Relaxed structures from a DFT study of these cases:
- Al on Zn's site with added H near the interface of amorphous Al2O3 on ZnO(11-20)
- Al on Zn's site near the interface of amorphous Al2O3 on ZnO(11-20)

They can include metastable forms and reference structures, such as a clean host or a free molecule. Learned potentials proposed many of the starting structures, and made any amorphous part.

A periodic cell (Al50HO139Zn64, charge -1), relaxed in r2SCAN:
254
Lattice="11.2082 0 0 0 10.4233 0 0 0 24.4161" pbc="T T T"
Zn 7.523 2.732 0.282
O 3.936 7.189 0.503
O 9.675 1.762 0.594
Zn 3.825 5.191 0.613
O 7.561 10.087 0.575
Zn 9.553 10.228 0.598
O 7.54 4.643 0.718
O 3.78 2.107 0.842
Zn 1.865 2.654 0.808
O 1.859 4.649 0.752
O 9.472 7.316 0.836
Zn 1.993 7.939 0.777
Zn 7.632 7.964 0.807
O 1.993 9.844 0.787
Zn 3.738 0.101 0.943
Zn 9.293 5.289 0.954
O 6.734 2.121 2.193
Zn 6.734 0.166 2.297
Zn 10.34 2.548 2.27
O 4.734 4.666 2.253
Zn 6.647 5.216 2.304
O 6.687 7.218 2.323
Zn 4.833 7.816 2.261
O 4.888 9.806 2.314
O 10.387 9.797 2.337
O 1.032 1.985 2.388
Zn 4.883 2.706 2.407
O 10.387 4.543 2.373
O 1.134 7.202 2.422
Zn 10.492 7.842 2.432
Zn 1.039 10.421 2.353
Zn 1.011 5.252 2.474
O 3.9 1.931 3.91
O 9.476 1.99 3.94
Zn 7.604 2.653 3.894
Zn 3.866 5.229 3.928
O 3.914 7.21 3.896
Zn 7.653 7.829 3.919
O 7.633 9.815 3.859
Zn 9.488 0.014 3.968
Zn 2.043 2.581 3.983
O 2.014 4.556 3.974
O 7.56 4.625 3.983
Zn 9.444 5.167 4.034
O 9.507 7.149 3.973
Zn 2.052 7.837 4.038
O 2.025 9.807 3.972
Zn 3.91 10.381 3.953
O 4.775 4.461 5.444
O 6.722 1.898 5.502
O 6.749 7.238 5.517
O 4.847 9.746 5.543
Zn 6.724 10.344 5.534
O 1.12 1.962 5.604
Zn 4.85 2.523 5.551
Zn 10.451 2.573 5.559
O 10.495 4.546 5.575
Zn 1.153 5.172 5.64
O 1.09 7.153 5.609
Zn 4.859 7.758 5.569
Zn 10.426 7.769 5.595
O 10.437 9.752 5.559
Zn 1.088 10.41 5.593
Zn 6.643 5.207 5.668
Zn 7.687 2.474 7.126
O 7.788 4.407 7.129
O 7.668 9.711 7.144
O 3.933 1.875 7.167
O 9.575 1.867 7.18
Zn 2.097 2.575 7.212
O 2.139 4.554 7.225
Zn 9.571 5.129 7.224
Zn 4.06 5.183 7.189
H 5.799 5.799 7.194
O 9.515 7.115 7.213
O 3.844 7.208 7.167
Zn 7.62 7.721 7.211
Zn 1.999 7.779 7.239
O 2.015 9.758 7.195
Zn 3.905 10.323 7.166
Zn 9.531 10.32 7.224
Zn 6.669 5.153 8.634
O 6.763 1.839 8.762
O 1.171 1.931 8.849
Zn 4.896 2.476 8.776
Zn 10.493 2.509 8.785
O 10.518 4.483 8.836
Zn 1.176 5.114 8.847
Zn 4.883 7.709 8.759
Zn 10.461 7.725 8.816
O 4.865 9.699 8.766
Zn 6.746 10.285 8.786
Zn 1.11 10.376 8.82
O 4.803 4.408 8.91
O 1.119 7.098 8.877
O 6.771 7.177 8.923
O 10.467 9.703 8.855
O 7.656 4.493 10.248
Zn 7.721 2.512 10.318
O 9.59 1.834 10.422
O 3.978 1.87 10.41
Zn 3.907 5.113 10.449
Zn 9.54 5.052 10.45
O 9.579 7.046 10.438
O 3.957 7.098 10.416
Zn 2.092 7.726 10.448
O 2.039 9.691 10.401
O 7.723 9.685 10.377
Zn 3.904 10.322 10.351
Zn 2.133 2.534 10.46
O 2.03 4.519 10.519
Zn 7.726 7.717 10.498
Zn 9.589 10.262 10.542
Zn 6.812 5.073 11.926
O 4.937 9.717 11.923
O 6.8 1.833 12.013
Zn 10.632 2.373 11.983
Zn 4.893 2.483 12.039
Zn 4.886 7.724 12.033
Zn 6.824 10.228 12.046
O 1.304 1.786 12.127
O 10.518 4.345 12.072
O 4.915 4.499 12.097
Zn 10.48 7.605 12.074
Zn 1.201 10.23 12.13
Zn 1.149 5.093 12.225
O 6.733 7.049 12.249
O 1.23 7.154 12.242
O 10.526 9.593 12.211
O 8.005 4.136 13.103
O 9.234 6.519 13.222
O 8.067 9.259 13.191
O 2.666 9.418 13.213
O 9.307 1.538 13.41
O 3.736 1.609 13.376
Al 7.756 2.451 13.399
O 2.478 4.177 13.398
O 3.769 6.781 13.406
Al 4.162 10.322 13.492
Al 9.651 4.823 13.63
Al 4.025 5.022 13.586
Al 7.848 7.556 13.581
Al 2.304 7.76 13.58
Al 2.175 2.402 13.701
Al 9.593 9.946 13.895
O 0.219 5.539 14.347
O 0.587 2.871 14.365
O 5.526 9.989 14.473
O 11.098 0.271 14.611
O 6.796 2.014 14.806
Al 10.397 1.957 14.838
O 9.947 8.355 14.841
O 4.918 4.228 14.868
O 9.518 3.717 15.072
Al 11.141 7.069 15.136
O 1.365 8.117 15.09
Al 1.289 4.344 15.305
O 7.518 7.341 15.338
Al 6.79 0.281 15.376
O 8.553 10.397 15.517
O 2.737 5.561 15.718
Al 0.987 9.858 15.71
O 2.425 0.361 15.754
O 2.511 3.002 15.822
Al 6.162 3.235 15.94
Al 3.782 4.165 16.271
O 6.871 4.874 16.254
O 4.971 7.726 16.33
Al 8.977 7.824 16.27
Al 6.303 6.543 16.429
O 10.134 1.837 16.606
O 10.297 6.667 16.635
Al 9.96 3.594 16.779
Al 3.158 1.527 16.865
O 4.666 2.699 16.944
O 0.353 4.382 16.879
Al 3.433 6.76 16.979
O 6.336 0.093 17.065
Al 9.448 0.207 17.086
O 11.084 9.748 17.214
O 7.284 2.766 17.348
O 4.545 5.393 17.478
Al 5.022 9.151 17.615
O 1.721 6.836 17.737
O 8.699 8.807 17.684
O 3.946 0.099 17.873
Al 7.419 4.591 17.918
Al 0.174 5.927 17.981
O 7.188 6.593 18.012
Al 7.017 1.283 18.225
O 9.189 4.453 18.152
O 2.143 1.625 18.448
O 3.866 7.923 18.405
O 8.669 0.756 18.623
O 2.77 4.18 18.879
Al 7.578 8.101 18.872
Al 11.095 9.054 18.866
Al 4.499 4.508 19.039
Al 1.315 3.076 19.11
O 10.677 7.329 19.128
O 6.134 9.119 19.141
Al 2.826 0.167 19.203
O 6.257 4.186 19.236
Al 2.353 7.681 19.152
O 1.624 9.272 19.314
O 10.858 2.409 19.375
O 0.38 4.777 19.412
Al 9.96 3.973 19.749
O 6.278 1.497 19.915
Al 9.673 1.285 20.09
O 10.378 9.972 20.202
O 8.634 2.8 20.313
Al 5.716 10.277 20.44
Al 6.96 3.154 20.526
O 2.18 6.671 20.496
O 8.146 7.75 20.497
Al 9.792 6.979 20.648
Al 2.318 4.834 20.675
O 3.912 10.328 20.662
O 4.185 4.756 20.784
O 1.759 3.069 20.882
O 9.464 5.25 20.914
O 6.869 4.407 21.808
O 11.027 7.645 21.771
O 6.642 9.679 21.826
O 1.375 0.195 22.033
O 10.128 1.204 21.978
Al 10.872 9.963 21.965
Al 5.277 5.107 22.106
O 5.449 6.868 22.136
Al 7.096 7.81 22.112
Al 1.643 2.001 22.217
Al 1.598 7.119 22.152
Al 3.133 10.141 22.346
O 1.821 5.296 22.369
Al 8.641 4.965 22.519
O 2.925 8.302 22.532
O 3.297 1.605 22.721
O 8.469 6.814 22.785
O 8.769 3.321 23.118
Al 10.109 2.294 23.381
Al 4.573 7.951 23.405
O 10.163 9.246 23.44
O 0.665 2.8 23.503
O 4.614 4.195 23.494
O 6.123 1.602 23.621
O 10.291 5.344 23.6
Al 10.224 7.385 23.556
O 4.514 9.837 23.568
Al 6.358 10.192 23.599
Al 4.552 2.421 23.673
Al 0.834 5.101 23.778
O 6.386 8.276 23.796
O 0.872 7.012 23.918

A periodic cell (Al50HO139Zn64, charge -1), relaxed in r2SCAN:
254
Lattice="11.2082 0 0 0 10.4233 0 0 0 24.4161" pbc="T T T"
Zn 7.502 2.734 0.256
O 3.934 7.183 0.512
O 9.712 1.741 0.594
Zn 3.823 5.184 0.616
O 7.563 10.076 0.576
Zn 9.558 10.216 0.603
O 7.532 4.662 0.659
Zn 1.879 2.65 0.814
O 1.863 4.642 0.754
O 9.465 7.302 0.843
Zn 1.982 7.929 0.779
Zn 7.628 7.96 0.822
O 1.99 9.832 0.797
O 3.791 2.098 0.86
Zn 3.734 0.093 0.951
Zn 9.291 5.272 0.955
O 6.726 2.11 2.127
Zn 6.629 5.217 2.246
Zn 6.738 0.154 2.301
Zn 10.375 2.535 2.261
O 4.726 4.655 2.261
O 6.671 7.213 2.338
Zn 4.826 7.844 2.259
O 4.879 9.833 2.342
O 10.392 9.783 2.344
O 1.067 1.981 2.4
Zn 4.883 2.692 2.441
O 10.4 4.534 2.36
O 1.121 7.201 2.432
Zn 10.475 7.83 2.442
Zn 1.039 10.418 2.362
Zn 1.021 5.249 2.473
Zn 7.624 2.621 3.814
O 9.488 1.966 3.901
O 7.581 4.597 3.896
Zn 3.848 5.253 3.914
O 3.894 7.23 3.875
O 7.626 9.757 3.852
Zn 3.922 0.014 3.995
O 3.939 1.997 4.008
Zn 2.049 2.57 4.022
O 2.01 4.551 3.983
Zn 9.454 5.163 4.01
O 9.493 7.145 3.996
Zn 7.62 7.782 3.963
Zn 2.043 7.864 4.033
O 2.037 9.833 3.987
Zn 9.471 10.417 3.965
O 6.765 1.854 5.383
O 4.78 4.631 5.485
Zn 4.835 7.742 5.546
Zn 6.718 10.339 5.524
O 1.039 1.95 5.591
Zn 10.372 2.558 5.561
O 10.45 4.537 5.575
Zn 1.103 5.166 5.62
Zn 6.677 5.15 5.561
O 1.099 7.148 5.607
O 6.705 7.142 5.577
Zn 10.44 7.793 5.598
O 4.846 9.713 5.555
O 10.413 9.771 5.576
Zn 1.075 10.401 5.609
Zn 4.906 2.6 5.681
Zn 7.512 2.563 7.128
O 7.725 4.591 7.128
O 7.645 9.678 7.136
O 3.777 1.817 7.165
O 9.433 1.93 7.18
Zn 1.993 2.545 7.213
H 5.778 3.191 7.167
O 2.038 4.528 7.228
Zn 3.929 5.126 7.186
Zn 9.568 5.155 7.227
O 3.903 7.118 7.173
O 9.544 7.137 7.215
Zn 2.035 7.729 7.241
Zn 7.654 7.706 7.203
O 1.996 9.696 7.197
Zn 3.883 10.306 7.167
Zn 9.478 10.372 7.223
Zn 4.936 2.559 8.645
Zn 6.695 5.088 8.716
Zn 10.414 2.494 8.783
O 10.475 4.474 8.84
O 6.729 7.081 8.849
Zn 4.856 7.698 8.794
Zn 10.473 7.747 8.819
O 4.855 9.667 8.759
O 10.441 9.721 8.838
Zn 6.736 10.266 8.785
Zn 1.095 10.366 8.807
O 6.794 1.779 8.861
O 1.09 1.919 8.861
O 4.799 4.588 8.872
Zn 1.127 5.11 8.873
O 1.128 7.096 8.886
O 4.006 1.942 10.317
O 7.667 4.46 10.312
Zn 3.916 10.379 10.319
Zn 2.13 2.526 10.42
Zn 7.731 2.475 10.375
O 9.571 7.037 10.422
O 3.939 7.124 10.449
Zn 7.694 7.651 10.447
O 7.71 9.607 10.368
O 2.049 9.719 10.391
O 9.591 1.802 10.451
O 2.022 4.515 10.518
Zn 9.543 5.044 10.476
Zn 3.885 5.143 10.468
Zn 2.083 7.755 10.46
Zn 9.566 10.234 10.54
O 4.928 9.74 11.903
Zn 10.638 2.358 11.989
Zn 4.893 2.479 11.993
Zn 6.803 5.06 11.975
Zn 6.827 10.206 12.032
O 1.313 1.786 12.106
O 6.792 1.808 12.05
O 10.518 4.331 12.086
O 4.903 4.498 12.095
Zn 10.465 7.597 12.073
Zn 4.88 7.747 12.053
Zn 1.198 10.229 12.123
Zn 1.146 5.093 12.231
O 6.723 7.044 12.24
O 1.222 7.154 12.246
O 10.525 9.583 12.208
O 7.999 4.119 13.138
O 9.221 6.5 13.206
O 8.067 9.251 13.192
O 2.665 9.417 13.21
O 3.737 1.613 13.345
O 9.308 1.524 13.424
Al 7.754 2.432 13.425
O 2.475 4.176 13.401
O 3.767 6.78 13.414
Al 4.162 10.327 13.479
Al 9.65 4.811 13.643
Al 4.022 5.019 13.596
Al 7.846 7.547 13.573
Al 2.303 7.76 13.582
Al 2.174 2.401 13.668
Al 9.594 9.935 13.898
O 0.597 2.853 14.363
O 0.216 5.529 14.353
O 5.519 9.977 14.466
O 11.101 0.255 14.615
Al 10.404 1.944 14.844
O 6.796 1.994 14.83
O 9.95 8.334 14.831
O 4.917 4.217 14.873
O 9.529 3.701 15.082
Al 11.151 7.059 15.147
O 1.371 8.111 15.097
Al 1.29 4.329 15.312
O 7.519 7.327 15.332
Al 6.786 0.258 15.378
O 8.55 10.37 15.523
O 2.739 5.553 15.718
Al 0.992 9.851 15.717
O 2.43 0.353 15.76
O 2.507 2.998 15.844
Al 6.162 3.222 15.952
Al 3.783 4.156 16.279
O 6.87 4.861 16.261
O 4.974 7.714 16.335
Al 8.977 7.817 16.265
Al 6.306 6.532 16.43
O 10.135 1.819 16.611
O 10.297 6.66 16.64
Al 9.961 3.576 16.791
Al 3.156 1.52 16.873
O 0.351 4.37 16.887
O 4.667 2.689 16.952
Al 3.433 6.75 16.982
O 6.334 0.077 17.068
Al 9.446 0.189 17.09
O 11.084 9.732 17.217
O 7.285 2.755 17.36
O 4.542 5.381 17.486
Al 5.02 9.14 17.622
O 1.718 6.822 17.742
O 8.698 8.791 17.686
O 3.946 0.089 17.882
Al 7.419 4.582 17.927
Al 0.17 5.915 17.988
O 7.187 6.58 18.016
Al 7.016 1.268 18.229
O 9.189 4.442 18.16
O 3.863 7.913 18.407
O 2.14 1.612 18.455
O 8.668 0.74 18.627
O 2.769 4.169 18.886
Al 7.577 8.088 18.876
Al 11.092 9.038 18.871
Al 4.498 4.496 19.045
Al 1.313 3.064 19.114
O 10.672 7.314 19.137
O 6.133 9.106 19.146
Al 2.824 0.154 19.21
O 6.256 4.175 19.244
Al 2.35 7.668 19.156
O 1.621 9.259 19.319
O 10.855 2.398 19.375
O 0.379 4.764 19.42
Al 9.958 3.96 19.758
O 6.277 1.483 19.919
Al 9.674 1.271 20.093
O 10.377 9.958 20.206
O 8.633 2.784 20.319
Al 5.714 10.264 20.445
Al 6.959 3.139 20.532
O 2.181 6.659 20.501
O 8.143 7.735 20.501
Al 2.317 4.822 20.679
Al 9.787 6.963 20.658
O 3.91 10.317 20.672
O 4.184 4.742 20.791
O 1.759 3.055 20.885
O 9.46 5.234 20.925
O 6.867 4.39 21.817
O 11.027 7.633 21.776
O 6.638 9.662 21.831
O 1.375 0.182 22.041
O 10.139 1.194 21.979
Al 10.873 9.947 21.969
Al 5.276 5.093 22.113
O 5.448 6.854 22.145
Al 7.095 7.796 22.119
Al 1.64 1.99 22.222
Al 1.596 7.104 22.158
O 1.821 5.283 22.372
Al 3.13 10.129 22.355
Al 8.633 4.949 22.534
O 2.923 8.289 22.541
O 3.29 1.593 22.738
O 8.473 6.805 22.787
O 8.767 3.297 23.121
Al 10.116 2.282 23.384
Al 4.572 7.939 23.411
O 10.162 9.232 23.444
O 0.669 2.809 23.503
O 4.613 4.182 23.503
O 6.117 1.588 23.599
O 10.287 5.326 23.603
Al 10.22 7.371 23.562
O 4.512 9.824 23.578
Al 6.357 10.18 23.6
Al 4.551 2.408 23.683
Al 0.83 5.073 23.776
O 6.385 8.263 23.805
O 0.867 6.993 23.923

A periodic cell (Al50HO139Zn64, charge +1), relaxed in r2SCAN:
254
Lattice="11.2082 0 0 0 10.4233 0 0 0 24.4161" pbc="T T T"
Zn 7.514 2.714 0.234
O 3.931 7.185 0.521
O 9.667 1.757 0.592
Zn 3.801 5.187 0.595
O 7.551 10.074 0.592
Zn 9.546 10.224 0.583
O 7.54 4.614 0.711
Zn 1.847 2.634 0.789
O 1.849 4.637 0.758
O 9.457 7.298 0.847
Zn 1.973 7.938 0.755
Zn 7.626 7.952 0.806
O 1.986 9.835 0.822
Zn 3.731 0.098 0.919
O 3.769 2.109 0.85
Zn 9.295 5.268 0.919
O 6.709 2.134 2.212
Zn 6.609 5.241 2.202
Zn 4.81 7.847 2.242
Zn 6.714 0.179 2.281
Zn 10.322 2.549 2.255
O 4.707 4.693 2.289
O 4.868 9.832 2.337
Zn 1.014 0.004 2.353
O 1.015 1.991 2.39
Zn 4.862 2.72 2.388
O 10.359 4.547 2.385
Zn 0.981 5.261 2.439
O 1.113 7.209 2.436
O 6.671 7.228 2.372
Zn 10.472 7.849 2.422
O 10.363 9.803 2.351
Zn 3.883 0.039 3.935
O 3.891 2.019 3.948
Zn 7.596 2.645 3.871
Zn 3.736 5.268 3.888
O 3.905 7.238 3.912
Zn 7.65 7.919 3.925
O 7.606 9.876 3.895
Zn 9.486 0.04 3.969
O 9.461 2.017 3.95
Zn 2.001 2.585 3.981
O 1.943 4.566 3.988
O 7.552 4.64 3.979
Zn 9.448 5.216 4.005
O 9.474 7.19 4.004
Zn 2.026 7.878 4.022
O 2.018 9.842 3.988
Zn 6.295 5.525 5.086
Zn 6.7 0.011 5.546
O 6.715 2.01 5.547
O 4.716 4.599 5.517
Zn 1.085 0.001 5.611
O 1.093 1.977 5.615
Zn 4.836 2.606 5.568
Zn 10.434 2.588 5.563
O 10.409 4.572 5.601
Zn 1.075 5.204 5.628
O 1.102 7.181 5.627
O 6.667 7.309 5.565
Zn 10.443 7.813 5.597
Zn 4.756 7.919 5.566
O 10.427 9.785 5.573
O 4.821 9.862 5.557
H 7.667 4.515 6.262
O 7.653 9.782 7.15
Zn 3.886 0.006 7.195
O 9.575 1.903 7.208
O 3.917 1.981 7.18
Zn 7.692 2.362 7.2
Zn 2.038 2.58 7.237
O 7.798 4.431 7.219
O 2.017 4.559 7.226
Zn 3.865 5.203 7.202
O 3.909 7.176 7.172
O 9.517 7.154 7.221
Zn 7.658 7.805 7.21
O 2.032 9.769 7.207
Zn 9.547 10.343 7.246
Zn 9.691 5.208 7.302
Zn 2.03 7.795 7.257
O 6.744 1.886 8.815
Zn 10.5 2.496 8.846
Zn 4.888 2.554 8.79
O 4.855 4.54 8.77
Zn 6.69 5.177 8.782
O 6.738 7.13 8.824
Zn 4.857 7.776 8.799
Zn 10.482 7.756 8.848
O 4.856 9.743 8.756
Zn 6.731 10.321 8.825
O 1.173 1.928 8.88
O 10.502 4.477 8.885
Zn 1.152 5.131 8.907
O 1.137 7.113 8.879
O 10.466 9.722 8.864
Zn 1.116 10.374 8.851
O 7.684 4.473 10.281
O 4.002 1.924 10.4
Zn 7.744 2.49 10.397
Zn 3.939 5.12 10.435
O 9.562 7.045 10.419
O 3.969 7.098 10.409
O 2.058 9.694 10.407
O 7.708 9.654 10.364
Zn 3.903 10.365 10.371
O 9.597 1.809 10.454
Zn 2.131 2.524 10.517
O 2.077 4.515 10.501
Zn 9.559 5.056 10.533
Zn 2.098 7.732 10.485
Zn 7.701 7.694 10.474
Zn 9.581 10.236 10.582
O 4.938 9.71 11.9
O 6.81 1.804 12.037
Zn 10.659 2.34 12.031
Zn 6.833 5.062 11.99
Zn 4.91 2.467 12.078
O 10.553 4.319 12.084
O 4.935 4.49 12.058
Zn 10.476 7.584 12.09
Zn 4.884 7.726 12.054
Zn 6.823 10.197 12.086
O 1.329 1.76 12.157
Zn 1.178 5.068 12.241
O 6.738 7.042 12.214
O 1.234 7.128 12.239
O 10.546 9.566 12.207
Zn 1.214 10.215 12.165
O 8.04 4.096 13.096
O 9.223 6.474 13.179
O 8.103 9.223 13.159
O 2.69 9.378 13.203
O 9.323 1.507 13.416
O 3.758 1.582 13.378
Al 7.777 2.42 13.426
O 2.502 4.142 13.365
O 3.775 6.754 13.389
Al 4.174 10.296 13.498
Al 4.035 4.997 13.566
Al 7.862 7.531 13.572
Al 2.31 7.73 13.589
Al 9.679 4.799 13.652
Al 2.207 2.378 13.782
Al 9.605 9.913 13.909
O 0.581 2.862 14.36
O 0.218 5.527 14.356
O 5.58 9.953 14.42
O 11.114 0.241 14.608
O 6.801 1.987 14.816
O 4.933 4.208 14.843
O 9.945 8.306 14.831
Al 10.407 1.928 14.85
O 9.519 3.689 15.085
O 1.381 8.103 15.096
Al 11.162 7.054 15.168
Al 1.277 4.328 15.321
O 7.515 7.308 15.319
Al 6.801 0.254 15.378
O 8.562 10.365 15.505
O 2.444 0.362 15.705
O 2.73 5.535 15.708
Al 1.006 9.845 15.716
O 2.529 2.973 15.76
Al 6.173 3.212 15.947
Al 3.792 4.147 16.246
O 6.875 4.851 16.25
O 4.966 7.709 16.318
Al 8.969 7.777 16.272
Al 6.295 6.518 16.421
O 10.138 1.801 16.61
O 10.3 6.635 16.646
Al 9.96 3.557 16.797
Al 3.177 1.499 16.854
O 4.664 2.679 16.924
O 0.361 4.343 16.898
Al 3.433 6.738 16.975
O 6.334 0.071 17.059
Al 9.449 0.167 17.088
O 11.1 9.724 17.209
O 7.288 2.746 17.354
O 4.552 5.371 17.457
Al 5.024 9.121 17.618
O 1.723 6.817 17.733
O 8.706 8.788 17.672
O 3.937 0.065 17.854
Al 7.425 4.579 17.917
Al 0.178 5.906 17.994
O 7.199 6.584 17.995
Al 7.021 1.258 18.224
O 9.193 4.436 18.158
O 2.148 1.61 18.422
O 3.878 7.889 18.407
O 8.67 0.729 18.622
O 2.77 4.167 18.863
Al 7.584 8.089 18.869
Al 11.108 9.039 18.866
Al 4.498 4.5 19.031
Al 1.317 3.057 19.094
O 10.685 7.316 19.128
Al 2.359 7.665 19.149
O 6.139 9.104 19.14
Al 2.829 0.155 19.194
O 6.256 4.179 19.23
O 1.634 9.257 19.314
O 10.858 2.394 19.365
O 0.388 4.763 19.428
Al 9.963 3.956 19.753
O 6.279 1.48 19.912
Al 9.675 1.267 20.081
O 10.384 9.956 20.202
O 8.636 2.783 20.319
Al 5.719 10.262 20.438
Al 6.959 3.137 20.512
O 2.176 6.659 20.495
O 8.146 7.734 20.5
Al 9.795 6.967 20.637
Al 2.304 4.819 20.659
O 3.913 10.317 20.659
O 4.177 4.742 20.778
O 1.764 3.046 20.87
O 9.461 5.241 20.91
O 6.86 4.386 21.805
O 11.019 7.63 21.778
O 6.632 9.661 21.836
O 1.372 0.177 22.042
O 10.131 1.188 21.981
Al 10.87 9.944 21.964
Al 5.269 5.094 22.096
O 5.444 6.855 22.145
Al 1.594 7.101 22.147
Al 7.092 7.793 22.11
Al 1.637 1.985 22.207
Al 3.129 10.126 22.334
O 1.823 5.278 22.366
Al 8.621 4.95 22.494
O 2.918 8.285 22.546
O 3.289 1.592 22.732
O 8.453 6.794 22.801
O 8.766 3.314 23.12
Al 10.107 2.285 23.372
Al 4.565 7.935 23.404
O 10.158 9.229 23.449
O 0.663 2.799 23.501
O 4.617 4.191 23.507
O 6.112 1.587 23.643
O 10.287 5.328 23.598
Al 10.215 7.366 23.55
O 4.505 9.825 23.575
Al 6.349 10.174 23.6
Al 4.543 2.414 23.671
Al 0.829 5.073 23.763
O 6.375 8.261 23.813
O 0.864 6.989 23.923
